compound  system  method  remark  result
hydroxylated α-cristobalite SiO2(101) with 4.9 single silanols per nm²  reaction O-SiMe3* + MoO2Cl2 → O-MoO2Cl* + SiMe3Cl (inhibitor's displacement; following O-H* + SiMe3(NMe2) → O-SiMe3* + HNMe2; the grafted Si is bonded to one O of the surface), surface cell area 1.63 nm²  r²SCAN+rVV10  not checked against measurements  activation barrier from the adsorbed state 1.99 eV; E_TS − E(separated reactants) 1.28 eV; backward barrier from the adsorbed products 1.68 eV; max(E_j − E_i) over all states i and later states j of the reaction path, including the desorbed state 1.99 eV
(2×1)-reconstructed Si(100) surface with each dimer atom capped by a single H  etch step (*Si)2SiBr2 + HBr(g) → (*Si)SiBr3 + *SiH (HBr breaking the Si-Si back bond; once the site has reacted with 1 HBr), 1.18 nm² supercell  r²SCAN+rVV10  this method missed its lab check on barriers  energy barrier from the adsorbed reactants to the transition state 1.33 eV; energy of the transition state with respect to the infinitely separated reactants 1.16 eV; reverse activation energy 1.75 eV
Si0.5Ge0.5(100)-(2×1), with one H on each dimer atom  reaction SiH4 → SiH3* + H* (opening one of the surface's Si-Ge bonds), 1.22 nm² cell  ωB97M-V//r²SCAN+rVV10  r2SCAN+rVV10 missed its lab check on barriers; one random arrangement of the alloy  E_a from the adsorbed state 2.22 eV; energy of the transition state with respect to the separated reactants 1.94 eV